DFT results

Formula  Space group  System  Theory  Remark  m_e* [mₑ]  experimental value
Cs2CaZn2S4  C2/m, No. 12  -  HSE06  -  0.29  -
Li2SnF6  P321  +1% biaxial strain in the (10-10) plane  PBEsol  -  0.78  -
PbGe3Se2Te2  Fmm2  on the lattice of Sn3PbSe2Te2  r²SCAN  -  0.40  -
SnGeSTe  Pm, No. 6  uniaxially strained by +3% along [010], zero transverse strain  TM  -  0.26  -
Sr2Al3GaSe8  Pm, No. 6  -  r²SCAN  -  0.58  -
CdZn2HgSe4  I-4, No. 82  -  GLLB-SC  -  0.07  -
Cs2TlAlCl6  Fm-3m, No. 225  biaxial ε_∥ = -1.5%, (111) plane  GLLB-SC  doubtful  0.48  -
SnGeO4  I41/amd, No. 141  -  PBEsol  -  0.17  -
B2 SrO  -  -  LDA  -  0.47  SrO (Fm-3m): electron mass = 0.77 m_e (polaron, Hall mobility)
Tl3WO3F3  R3, No. 146  P = 8 GPa  HSE06  -  0.59  -
Cd2TeSO8  P-4m2, No. 115  -  PBEsol  -  0.46  -
LuAgMo2O8  P-3m1, No. 164  P = 10 GPa  PBEsol  -  1.54  -
YAl6BN8  P3m1, No. 156  -  r²SCAN  -  1.89  -
Ca2TeF2  P-3m1, No. 164  biaxial ε_∥ = -1.5%, (11-20) plane  LDA  -  0.54  -
AgMn2SbTe4  I-42m, No. 121  -  HSE06  not the ground state  0.41  -
Y3Sc3Ga2N8  R3m, No. 160  -  r²SCAN  -  0.37  -
C13H6S12  P-1  -  LDA  -  2.75  -
4H-SiC  -  [1-100]–[11-20] shear strain: +4.5%  BLYP  -  0.37  unstrained SiC (4H, P63mc): electron mass = 0.36 m_e (conductivity)
Ga2STe2  Imm2, No. 44  biaxial ε_∥ = -1.5%, (100) plane  optB88-vdW  -  0.15  -
Na2TlNbO4  I-42m  +2% biaxial strain in the (110) plane  PBEsol  -  0.65  -
Li2ZnGeS4  Pmn21, No. 31  -  HSE06  -  0.31  -
K2CaPbBr6  Fm-3m, No. 225  -  LDA  doubtful  0.42  -
Mg2Al2S2Se3  P-3m1, No. 164  -  r²SCAN+D3(BJ)  -  0.39  -
Ag2BiSbO4  C2, No. 5  -  r²SCAN+D3(BJ)  -  0.72  -